Computed values

Q³ α-cristobalite SiO<sub>2</sub>(101) surface (4.9 SiOH nm⁻²), band of the skeletal bend at CH bonded to two C and Hf (mixed with the bend of CH bonded to two C and Hf; skeletal bend at Hf bonded to 10 C, Cl and O; the higher in wavenumber of 2 such; 4 modes per cell) at the reacting site after the step O-H* + HfCp2Cl2 → O-Hf(C5H5)2Cl* + HCl, 1.6 nm² supercell by r²SCAN+rVV10 (remark: not checked against measurements; the product may have lower forms) → I<sub>IR</sub> per cell (E ⊥ surface) 1.7 km/mol
clean β-Ga<sub>2</sub>O<sub>3</sub>(010) surface, band of the symmetric Si-C stretch of CH3 bonded to Si (one mode per cell) at the reacting site after the step SiMe3(NMe2) → SiMe3* + NMe2*, 1.4 nm² supercell by GGA-PBEsol (remark: not checked against measurements; the product may have lower forms; rough, from few k-points) → in-plane IR intensity per cell (x + y) 17 km/mol
hydroxylated monoclinic HfO2(001), with 7.6 bridging OH per nm², band of the bend of OH bonded to two Hf (the highest in wavenumber of 5 such; 3 modes per cell) at the reacting site before the step O-H* + HfCl4 → O-HfCl3* + HCl, 1.1 nm² cell by r²SCAN+rVV10 (remark: not checked against measurements) → I<sub>IR</sub> per cell (E ⊥ surface) 3.0 km/mol
a-InGaZnO<sub>4</sub> (6.9 OH/nm²), band of the antisymmetric deformation of CH3 bonded to N (4 modes per cell) at the reacting site before the step O-H* + O-SiMe2(NMe2)* → (O)2SiMe2* + HNMe2 (earlier: SiMe2(NMe2)2 binds at O-H and loses NMe2 as HNMe2), 1.2 nm² supercell by rev-vdW-DF2 (remark: not checked against measurements; one small patch, and a learned potential made the glass) → I<sub>IR</sub> per cell (E ⊥ surface) 3.9 km/mol
clean h-La<sub>2</sub>O<sub>3</sub>(0001) surface, band of the symmetric N-C stretch of CH3 bonded to N (one mode per cell) at the reacting site after the step SiMe3(NMe2) → SiMe3* + NMe2*, 1.2 nm² supercell by GGA-PBEsol (remark: not checked against measurements; the product may have lower forms; rough, from few k-points) → in-plane IR intensity per cell (x + y) 35 km/mol
Ge(100)-(2×1) surface made up of H–Ge–Ge–OH dimers with all OH groups on one side of the row, band of the torsion of CH3 bonded to C (mixed with the skeletal bend at N bonded to two C and Hf; skeletal bend at Hf bonded to three N and O; one mode per cell) at the reacting site after the step O-H* + Hf(NEtMe)4 → O-Hf(NEtMe)3* + HNEtMe, 1.3 nm² supercell by GGA-PBEsol (remark: not checked against measurements; the product may have lower forms; rough, from few k-points) → in-plane IR intensity per cell (x + y) 38 km/mol
β-Si<sub>3</sub>N<sub>4</sub>(0001) with NH<sub>2</sub> and NH coverages of 6.0 and 6.0 nm⁻², band of the symmetric N-C stretch of CH3 bonded to N (one mode per cell) at the reacting site after the step N-Hf(NH2)(NMe2)2* + NH3 → N-Hf(NH2)2(NMe2)* + HNMe2 (earlier: Hf(NMe2)4 binds at N-H and loses NMe2 as HNMe2, then NH3 replaces the grafted group's NMe2 with NH2, releasing HNMe2), 1.5 nm² supercell by GGA-PBEsol (remark: not checked against measurements; another conformer than in r2SCAN+rVV10; the product may have lower forms) → I<sub>IR</sub> per cell (E ⊥ surface) 5.0 km/mol
clean Ir(111) surface, band of the symmetric C-H stretch of CH3 bonded to C (2 modes per cell) at the reacting site after the step ZnEt* → Zn* + Et* (earlier: ZnEt2 dissociates at its bond to Et), 1.0 nm² supercell by r²SCAN+rVV10 (remark: not checked against measurements; noisy force constants; the product may have lower forms) → I<sub>IR</sub> per cell (E ⊥ surface) 2.9 km/mol
Si(100)-(2×1), with one H on each dimer atom, band of the antisymmetric C-H stretch of CH3 bonded to C (12 modes per cell) at the reacting site after the step Si-H* + Mo(NtBu)2(NMe2)2 → Si-Mo(NtBu)2(NMe2)* + HNMe2, 1.2 nm² cell by GGA-PBEsol (remark: not checked against measurements; the product may have lower forms) → I<sub>IR</sub> per cell (E ⊥ surface) 24 km/mol
bare Ru(0001), band of the rock of CH3 bonded to Ru and Si (mixed with the rock of CH3 bonded to Si; the highest in wavenumber of 3 such; one mode per cell) at the reacting site before the step Cl* + SiMe3* → SiMe3Cl (earlier: SiMe3Cl dissociates at its bond to Cl), 1.0 nm² cell by r²SCAN+rVV10 (remark: not checked against measurements) → I<sub>IR</sub> per cell (E ⊥ surface) 42 km/mol
clean Mo(110) surface, band of the antisymmetric C-H stretch of CH3 bonded to three Mo (the lower in wavenumber of 2 such; one mode per cell) at the reacting site after the step AlMe3 → AlMe2* + Me*, 1.1 nm² supercell by r²SCAN+rVV10 (remark: not checked against measurements; the product may have lower forms) → I<sub>IR</sub> per cell (E ⊥ surface) 0.0 km/mol
clean Rh(111) surface, band of the bend of CH bonded to two C and Rh (mixed with the C-C stretch of CH bonded to two C and Rh; the 3rd highest in wavenumber of 6 such; 2 modes per cell) at the reacting site after the step RuCp2 → Ru(C5H5)* + C5H5*, 1.0 nm² supercell by r²SCAN+rVV10 (remark: not checked against measurements; the product may have lower forms) → I<sub>IR</sub> per cell (E ⊥ surface) 0.5 km/mol
bare GaN(10-10), band of the Ga-N stretch of N bonded to two C and Ga (mixed with the antisymmetric Ga-N stretch of N bonded to three Ga and Si; one mode per cell) at the reacting site after the step SiMe3(NMe2) → SiMe3* + NMe2*, 1.0 nm² supercell by rev-vdW-DF2 (remark: not checked against measurements; the product may have lower forms) → I<sub>IR</sub> per cell (E ⊥ surface) 0.7 km/mol
4H-SiC(0001) slab with one H adsorbed on every first-layer Si atom, band of the antisymmetric N-C stretch of CH3 bonded to N (mixed with the rock of CH3 bonded to N; 2 modes per cell) at the reacting site after the step Si-H* + Hf(NMe2)4 → Si-Hf(NMe2)3* + HNMe2, 1.0 nm² supercell by rev-vdW-DF2 (remark: not checked against measurements; the product may have lower forms) → I<sub>IR</sub> per cell (E ⊥ surface) 0.0 km/mol
ZrO<sub>2</sub>(001) (monoclinic, hydroxylated, 7.5 bridging OH/nm²), band of the O-H stretch of OH bonded to two Zr (one mode per cell) at the reacting site before the step O-H* + SiMe3(NMe2) → O-SiMe3* + HNMe2, 1.1 nm² supercell by r²SCAN+rVV10 (remark: not checked against measurements) → I<sub>IR</sub> per cell (E ⊥ surface) 11 km/mol
fluorinated α-Al2O3(0001), with 15.3 bridging F per nm², band of the Al-F stretch of F bonded to two Al (mixed with the symmetric Al-F stretch of F bonded to two Al; motion of the slab's own bonds; 20 modes per cell), 1.4 nm² cell by r²SCAN+rVV10 (remark: not checked against measurements) → I<sub>IR</sub> per cell (E ⊥ surface) 0.0 km/mol